Calculated properties

- NiPd₃Si₄ [#6]: r²SCAN DOS near EF (about ±0.4 eV) 0.281 states/eV per atom
- AuNi₂Se₃ [#164], Pd_Ni (6-fold site), 1 out of 12: r²SCAN DOS near EF (about ±0.4 eV) 0.323 states/eV per atom
- B₄CrW₃ [#1], Se_B (site 4 of 4), 1 out of 16: r2SCAN+SOC DOS near EF (about ±0.4 eV) 0.428 states/eV per atom
- Au2In2SnBi [Cm]: r²SCAN DOS near EF (about ±0.4 eV) 0.405 states/eV per atom, ΔH_mix relative to AuInBi (R-3m) and AuInSn (R-3m) 3.723 meV atom⁻¹
- NbVCu2Ge4 [P4mm], neutral Cu vacancy, 32-atom cell: r²SCAN DOS near EF (about ±0.4 eV) 0.283 states/eV per atom
- La2AsTe [R-3m], neutral Te-on-As antisite, 28-atom cell: PBEsol DOS near EF (about ±0.4 eV) 0.435 states/eV per atom
- dinickel germanide (Ni₂Ge) [#194], Ga_Ge, 1 out of 12: SCAN DOS near EF (about ±0.4 eV) 0.557 states/eV per atom
- Cr₂MnO₈Te [#65], neutral Mn_Cr, supercell of 24 atoms: HSE06 (remark: not the ground state) DOS near EF (about ±0.4 eV) 0.015 states/eV per atom, total magnetization of the cell 19 Bohr magnetons, largest local magnetic moment (spin contribution) 3.290 Bohr magnetons
- NiPdSb [#216]: TPSS DOS near EF (about ±0.4 eV) 0.657 states/eV per atom
- Ca2Cu3Ge [P63/mmc], Si substituting for Ge, 1 in 6: HISS DOS near EF (about ±0.4 eV) 0.325 states/eV per atom
- C₄N₆Nb₂SnZr₇ [#1], closely spaced impurity pair: PBEsol DOS near EF (about ±0.4 eV) 0.278 states/eV per atom
- AuC₂SV₄ [#187]: LAK DOS near EF (about ±0.4 eV) 0.618 states/eV per atom
- Sc₄SiTe₃ [#139], P_Te (site 1 of 2), 1 out of 15: r²SCAN DOS near EF (about ±0.4 eV) 0.430 states/eV per atom
- niobium diboride (NbB₂) [#164]: HSE06 DOS near EF (about ±0.4 eV) 0.289 states/eV per atom
- Au2Zn3 [P-3m1], Pd substituting for Au, 1 in 18: HSE06 DOS near EF (about ±0.4 eV) 0.313 states/eV per atom
- TiNi2Cu [P4/mmm]: r2SCAN+SOC DOS near EF (about ±0.4 eV) 0.458 states/eV per atom
- Mo3B2 [P4/mbm]: PBEsol DOS near EF (about ±0.4 eV) 0.518 states/eV per atom
- ordered SrMg₀.₅Zn₀.₅ [#123], Li_Zn, 25% Li doping: LDA DOS near EF (about ±0.4 eV) 0.846 states/eV per atom
- Pd2In3 [P-3m1]: SG4 DOS near EF (about ±0.4 eV) 0.268 states/eV per atom
- CSi₅Sn₂ [#6], neutral Si_C, supercell of 32 atoms: MVS DOS near EF (about ±0.4 eV) 0.154 states/eV per atom
- Ge₅Sn [#20], Ga_Ge (site 2 of 4), 1 out of 20: r2SCAN+SOC DOS near EF (about ±0.4 eV) 0.145 states/eV per atom
- Pt₃SSe₄Te [#143], neutral Te_Se (site 2 of 2), supercell of 27 atoms: rev-vdW-DF2 DOS near EF (about ±0.4 eV) 0.318 states/eV per atom
- CaGaLaSi [#38], neutral Heᵢ, supercell of 28 atoms: N12 DOS near EF (about ±0.4 eV) 0.600 states/eV per atom
- AlFeRu₂ [#166], Hf_Fe, 1 out of 8: PBEsol DOS near EF (about ±0.4 eV) 0.676 states/eV per atom, spin polarization around the Fermi energy 3.08 %, total magnetization of the cell 3.1 Bohr magnetons, largest local magnetic moment (spin contribution) 2.721 Bohr magnetons